First-principles data

Formula  Symmetry  Case  Functional  Result
Sr2Mg3Ga  No. 166  -  DFT (r2SCAN)  electronic DOS in a window of about ±0.4 eV centered on the Fermi energy 0.636 states/eV per atom; highest Γ-point phonon frequency of the simulation cell 269.0 cm-1
BaSrPt2Ni2  No. 44  -  r²SCAN+rVV10  electronic DOS in a window of about ±0.4 eV centered on the Fermi energy 0.595 states/eV per atom; E_mix (ref. SrPtNi and BaPtNi, both Imma) 14.71 meV per atom
TaS  P63/mmc  -  hybrid DFT (HSE06)  electronic DOS in a window of about ±0.4 eV centered on the Fermi energy 0.459 states/eV per atom; highest Γ-point phonon frequency of the simulation cell 386.9 cm-1
AgC2Se2O6F6  No. 2  -  rVV10  electronic DOS in a window of about ±0.4 eV centered on the Fermi energy 0.169 states/eV per atom; highest Γ-point phonon frequency of the simulation cell 1110 cm-1
Zr3Ti3Mn2CoPd3  Cmm2  -  hybrid DFT (HSE06)  electronic DOS in a window of about ±0.4 eV centered on the Fermi energy 0.573 states/eV per atom; E_mix (ref. ZrTiCoPd and ZrTiMnPd, both P4mm) 11.01 meV per atom
HfTi4S4Se6  No. 156  -2.4% axial strain in the [1-100] direction  v2-sregTM  electronic DOS in a window of about ±0.4 eV centered on the Fermi energy 0.305 states/eV per atom
ZrScPd4Zn6  No. 107  -  AM05  electronic DOS in a window of about ±0.4 eV centered on the Fermi energy 0.552 states/eV per atom
Sn4S5Te3  No. 156  -  HSE06+D3(BJ)  electronic DOS in a window of about ±0.4 eV centered on the Fermi energy 0.231 states/eV per atom